According to DFT (PBEsol), the silver lithium bismuth antimonide Ag2Li4BiSb in No. 123 (1 + 1 superlattice) (remark: doubtful: the cells may differ in a second way, such as a distortion that only some of them made, so their differences needn't come from the stated change) has a formation energy of -0.40 eV atom⁻¹.

At the GLLB-SC level, SiGeO4 in No. 216 (1 + 1 superlattice) (remark: doubtful) shows a harmonic mean of the directional hole effective masses of 2.055 mₑ.

According to r2SCAN+D3(BJ), a 2D slab of gallium monoselenide (GaSe) (two layers, turned 180°, Se over Se) has a theoretical band-gap energy of 2.21 eV.

According to DFT (r2SCAN), ZnCdS2 in P4/mmm (1 + 1 superlattice) has an average DOS within approximately ±0.4 eV of the Fermi level of 0.066 states/eV per atom.